Simulation summary

Compound & Case & Functional & Remark & Result \\
\hline
baddeleyite (zirconium dioxide) & Pd at the Zr position, net magnetization 1 μB (q = +1), 0 μB (q = 0) & DFT-r2SCAN & the same atoms are lower as another defect; such energies were too low in their lab check & vertical photoluminescence energy for electron capture at charge +1 3.33 eV \\
the aqueous cleavage of the Sc-N bond of ScCl2(H2O)-NHSc(OH)2(H2O) (a cluster model of ScN) by HF & 3 further explicit waters, etchant at 1 mol/L, a path on which the metal first binds the new group & LC-ωPBE-D3(BJ)/SMD//B3LYP-D4 & this method missed its lab check; the change with temperature is unreliable; the metal has fewer neighbors than in many solids, so may react far more easily than its film; the metal may hold too few waters; ωB97M-V's barriers on metals are below measured ones; forms with a further bridge, which can be much lower, were left out & log10 of the Eyring rate constant per bond (s⁻¹) at 80 °C and 1 M etchant 3.1 \\
a parallel bilayer of MoSi2N4 sliding from AbBcBbA BcCaCcB to AbBcBbA CaAbAaC stacking & at +2% biaxial strain, sites lettered from the bottom, anions in capitals & DFT (LDA) & not checked against measurements & in-plane lattice parameter a constrained to the monolayer value with the stated strain applied 2.936 Å; Δ(V$_{vac}$,top − V$_{vac}$,bottom) -351.6 mV; switchable P_2D (half the absolute change in vertical dipole per area) 1.557 pC/m; sliding barrier ΔE 12.08 meV per unit cell; areal sliding energy barrier 1.618 meV Å⁻²; maximum interlayer shear stress 481 MPa \\
gaseous CHBr2 & name: dibromomethyl radical & G0W0@ωB97X-D3(BJ)//ωB97X-D3(BJ) & not checked against measurements & binding energy of occupied level 1 counted down from the HOMO, degenerate levels counted once 8.5 eV; binding energy of occupied level 2 counted down from the HOMO, degenerate levels counted once 10.9 eV; binding energy of occupied level 3 counted down from the HOMO, degenerate levels counted once 11.4 eV; binding energy of occupied level 4 counted down from the HOMO, degenerate levels counted once 12.4 eV; binding energy of occupied level 5 counted down from the HOMO, degenerate levels counted once 13.5 eV; binding energy of occupied level 6 counted down from the HOMO, degenerate levels counted once 14.5 eV \\
antipolar o-Hf$_{0.5}$Zr$_{0.5}$O$_2$ (Pbca) with Sn substituted at 6.25% of the cation sites & Hf$_{15}$Zr$_{15}$Sn$_2$O$_{64}$ SQS supercell, one configuration, matched to the polar phase's (001) plane at +2% biaxial strain, own lowest-energy orientation & DFT (LDA) & not checked against measurements & shortest axis of the pseudocubic unit cell 4.886 Å; intermediate pseudo-cubic cell parameter 5.095 Å; longest pseudocubic lattice parameter 5.305 Å \\
silicon-I & pair made of a substitutional Al dopant and a substitutional Al dopant, net magnetization 0 μB (q = 0), 1 μB (q = -1) & DD-r2SCAN + one-dimensional multiphonon theory with HSE06 coupling & from an extrapolated curve; such values missed their lab check badly, and real capture can be far faster & direct nonradiative multiphonon electron capture cross section at T = 300 K, initial charge state 0 1.2e-18 cm²; direct multiphonon hole capture cross-section at 300 K, charge state -1 1.2e-14 cm² \\
fourth transition state in the aqueous cleavage of the Si-N bond of Si(OH)2F-NHSiH3 (a cluster model of silicon nitride) by OH⁻ with N(CH3)4⁺ & 3 further explicit waters, etchant at 1 mol/L, its parts already together, associative path; at this point: Si-N breaks & ωB97M-V/SMD//B3LYP-D4 & - & Si-N Wiberg bond order (bond to the leaving group) 0.22; intrinsic atomic orbital (IAO) charge on the Si center 1.87 e; net atomic charge of the leaving N from IAO population analysis -0.96 e \\
cluster of 5 tin atoms on adsorbate-free CoSi$_2$(111) whose surface is a Si-Co-Si trilayer & adsorbed without reacting with the surface & r2SCAN+rVV10 & this method missed its lab check; a larger cell may hold a lower, longer shape & E(heaped or upright) − E(flat-lying) 0.86 eV \\